orthorhombic Cd3PbSSeTe2 in Fmmm, No. 69 by PET-OMAD-S (machine-learned potential) → formation energy from the elements -0.35 eV per atom
Cu2ZnSiS2Se2 in C2, Cl substituting for S, 25% Cl by GGA-PBEsol → total magnetization of the cell 0.917 μB, largest local spin magnetic moment μ_spin 0.211 μB